r2SCAN gives Ti5Zr [Cmmm] a nearest neighbours (Ti–Ti) of 2.86 Å and a nearest neighbours (Zr–Ti) of 2.94 Å.

r2SCAN gives Pd8AuAl2 [Immm] a nearest neighbours (Pd–Al) of 2.55 Å, a nearest neighbours (Pd–Pd) of 2.67 Å and a nearest neighbours (Pd–Au) of 2.74 Å.

r2SCAN gives AgBa2Si [Amm2] a nearest neighbours (Ag–Si) of 2.55 Å, a nearest neighbours (Ba–Ag) of 3.33 Å and a nearest neighbours (Ba–Si) of 3.37 Å.

r2SCAN predicts that In4Y4La3 [Immm] has a nearest neighbours (In–In) of 3.04 Å, a nearest neighbours (Y–In) of 3.08 Å and a nearest neighbours (La–In) of 3.50 Å.

r2SCAN gives AlNaSe2 [I4/mcm] a nearest neighbours (Al–Se) of 2.41 Å and a nearest neighbours (Na–Na) of 3.17 Å.

r2SCAN+rVV10 predicts that Sn2Sr6NSe [Fm-3m] has a nearest neighbours (Sr–N) of 2.55 Å, a nearest neighbours (Sr–Se) of 2.92 Å and a nearest neighbours (Sr–Sn) of 3.87 Å.

r2SCAN+rVV10 gives C15H16N4O2 [Cc] a nearest neighbours (H–N) of 1.02 Å, a nearest neighbours (C–H) of 1.08 Å, a nearest neighbours (C–O) of 1.24 Å and a nearest neighbours (C–N) of 1.33 Å.

r2SCAN predicts that Ni5Pr [P6/mmm] has a nearest neighbours (Ni–Ni) of 2.43 Å and a nearest neighbours (Pr–Ni) of 2.85 Å.

r2SCAN predicts that ZrCu3LiS4 [P-43m] has a nearest neighbours (Zr–S) of 2.39 Å, a nearest neighbours (Cu–S) of 2.41 Å and a nearest neighbours (Li–S) of 2.45 Å.

r2SCAN+rVV10 predicts that In3Cu3SiSe8 [P-4] has a nearest neighbours (Si–Se) of 2.30 Å, a nearest neighbours (Cu–Se) of 2.40 Å and a nearest neighbours (In–Se) of 2.60 Å.

r2SCAN gives CdSrP2O7 [P2_1/c] a nearest neighbours (P–O) of 1.51 Å, a nearest neighbours (Cd–O) of 2.18 Å and a nearest neighbours (Sr–O) of 2.55 Å.

r2SCAN+rVV10 gives BiHgNa [F-43m] a nearest neighbours (Hg–Bi) of 3.06 Å and a nearest neighbours (Na–Bi) of 3.06 Å.

r2SCAN predicts that Pd13Sb2 [P-1] has a nearest neighbours (Pd–Sb) of 2.75 Å and a nearest neighbours (Pd–Pd) of 2.77 Å.

r2SCAN predicts that Ti2MoNi [P4/mmm] has a nearest neighbours (Ti–Mo) of 2.66 Å and a nearest neighbours (Ti–Ni) of 2.66 Å.

r2SCAN gives Ir2Nb2Y [I4/mmm] a nearest neighbours (Nb–Ir) of 2.57 Å and a nearest neighbours (Y–Ir) of 3.39 Å.

r2SCAN gives ZnCoTi [Cmcm] a nearest neighbours (Zn–Zn) of 2.46 Å, a nearest neighbours (Co–Zn) of 2.49 Å and a nearest neighbours (Ti–Co) of 2.52 Å.